Calculated properties

At the HSE06 on r²SCAN geometries level, an O atom (bonded to 3 Ga; 2.48 Å from the defect) at an O vacancy holding two H (charge 0; as two H on metals; the missing O was bonded to 1 In and 2 Ga; nearest metals Ga at 2.0 Å, In at 2.0 Å, Ga at 2.4 Å, Ga at 3.0 Å and Ga at 3.2 Å) in amorphous InGaO_x (In/Ga = 1/5) (remark: such values missed their lab check; a learned potential made the glass) shows a NQCC C_Q for ¹⁷O of 4.30 MHz.
According to r²SCAN, an O atom (bonded to 2 In and 1 Ga; 3.20 Å from the defect) at an O vacancy holding one H (charge -1; as H on metal; the missing O was bonded to 2 In and 1 Ga; nearest metals In at 1.9 Å, In at 2.1 Å, Ga at 2.4 Å, Ga at 3.3 Å and Ga at 3.4 Å) in amorphous In-Ga-Zn-O (In:Ga:Zn = 3:2:1) (remark: such values missed their lab check; a learned potential made the glass; it may ionize in a larger cell; metals trap two of the electrons, and in HSE06 such forms are almost never as stable as charge +1) has a NQCC C_Q for ¹⁷O of 5.15 MHz and a η (EFG) of 0.28.
At the LAK on r²SCAN geometries level, an O atom (bonded to 2 In and 1 Ga at 1.84 to 2.10 Å) in amorphous InGaO_x (In/Ga = 2/1) (defect-free, quenched sample 4) (remark: such values missed their lab check; a learned potential made the glass) shows a NQCC C_Q for ¹⁷O of 5.63 MHz.
At the r²SCAN with semicore states level, an O atom (bonded to 2 Ga and 1 Zn at 1.82 to 2.06 Å) in amorphous In-Ga-Zn-O (In:Ga:Zn = 1:4:1) (defect-free, quenched sample 8) (remark: such values missed their lab check; a learned potential made the glass) shows a NQCC C_Q for ¹⁷O of 6.05 MHz.
According to HSE06 on r²SCAN geometries, an O atom (bonded to 4 Zn; 3.35 Å from the defect) at interstitial H (charge +1; as a hydroxyl; nearest metals Ga at 2.4 Å, In at 2.5 Å, Zn at 2.6 Å, Zn at 2.7 Å and In at 3.2 Å) in amorphous In-Ga-Zn-O (In:Ga:Zn = 2:1:3) (remark: such values missed their lab check; a learned potential made the glass; includes a lasting rearrangement of the glass) has a NQCC C_Q for ¹⁷O of 1.60 MHz.
According to r²SCAN with semicore states, an O atom (bonded to 2 Ga and 2 Zn at 1.88 to 2.29 Å) in amorphous GaZnO_x (Ga/Zn = 1/5) (defect-free, quenched sample 6) (remark: such values missed their lab check; a learned potential made the glass) has a NQCC C_Q for ¹⁷O of 3.11 MHz.
At the LAK on r²SCAN geometries level, an O atom (of a hydroxyl; neighbours Ga at 1.89 Å (which has 4 O), Ga at 1.89 Å (4 O); H at 0.973 Å; 0.97 Å from the defect) at interstitial H (charge +1; as a hydroxyl; nearest metals Ga at 2.4 Å, Ga at 2.4 Å, Ga at 2.8 Å, Ga at 3.0 Å and Ga at 3.1 Å) in amorphous GaZnO_x (Ga/Zn = 5/1) (remark: such values missed their lab check; a learned potential made the glass) shows a NQCC C_Q for ¹⁷O of 7.72 MHz and a η (EFG) of 0.69.
According to LAK on r²SCAN geometries, an O atom (bonded to 2 In and 2 Ga; 2.84 Å from the defect) at interstitial H (charge +1; as a hydroxyl; nearest metals Ga at 2.4 Å, Ga at 2.5 Å, In at 2.7 Å, Ga at 2.9 Å and Ga at 3.0 Å) in amorphous In-Ga-Zn-O (In:Ga:Zn = 2:3:1) (remark: such values missed their lab check; a learned potential made the glass; the sign means little, as η is near 1) has a NQCC C_Q for ¹⁷O of -2.25 MHz.
At the r²SCAN level, an O atom (bonded to 2 Ga and 1 Zn; 3.76 Å from the defect) at an O vacancy holding two H (charge 0; as two H on metals; the missing O was bonded to 2 Ga and 2 Zn; nearest metals Ga at 2.2 Å, Ga at 2.4 Å, Zn at 2.5 Å, Zn at 2.6 Å and Ga at 3.6 Å) in amorphous GaZnO_x (Ga/Zn = 2/1) (remark: such values missed their lab check; a learned potential made the glass; the sign means little, as η is near 1) shows a NQCC C_Q for ¹⁷O of -4.45 MHz and a η (EFG) of 0.96.
According to LAK on r²SCAN geometries, an O atom (bonded to 4 In; to 3 In without the defect; 3.08 Å from the defect) at an O vacancy holding two H (charge +2; as one H on metal and a hydroxyl; the missing O was bonded to 3 In and 1 Zn; nearest metals In at 2.1 Å, In at 2.1 Å, In at 2.6 Å, Zn at 2.9 Å and In at 3.2 Å) in amorphous InZnO_x (In/Zn = 2/1) (remark: such values missed their lab check; a learned potential made the glass) has a NQCC C_Q for ¹⁷O of 2.18 MHz.
At the LAK on r²SCAN geometries level, an O atom (bonded to 2 In and 2 Zn; 2.46 Å from the defect) at an O vacancy (charge +2; the missing O was bonded to 2 In and 2 Zn; nearest metals Zn at 1.7 Å, In at 2.2 Å, In at 2.3 Å, Zn at 2.9 Å and Zn at 3.2 Å) in amorphous InZnO_x (In/Zn = 1/2) (remark: such values missed their lab check; a learned potential made the glass) shows a NQCC C_Q for ¹⁷O of 2.68 MHz.
According to LAK on r²SCAN geometries, an O atom (bonded to 3 Ga; 3.80 Å from the defect) at interstitial H (charge -1; as a hydroxyl; nearest metals Ga at 2.2 Å, Zn at 2.4 Å, Zn at 2.5 Å, Ga at 2.5 Å and Zn at 2.6 Å) in amorphous In-Ga-Zn-O (In:Ga:Zn = 1:2:1) (remark: such values missed their lab check; a learned potential made the glass; metals trap two of the electrons, and in HSE06 such forms are almost never as stable as charge +1; includes a lasting rearrangement of the glass) has a NQCC C_Q for ¹⁷O of 5.79 MHz.
At the r²SCAN level, an O atom (bonded to 2 Ga and 1 Zn; 2.82 Å from the defect) at an O vacancy holding one H (charge -1; as H on metal; the missing O was bonded to 1 Ga and 3 Zn; nearest metals Zn at 1.6 Å, Zn at 1.8 Å, Ga at 1.9 Å, Zn at 2.0 Å and In at 3.4 Å) in a-InGaZnO4 (remark: such values missed their lab check; a learned potential made the glass; metals trap two of the electrons, and in HSE06 such forms are almost never as stable as charge +1) shows a NQCC C_Q for ¹⁷O of 3.10 MHz and a η (EFG) of 0.73.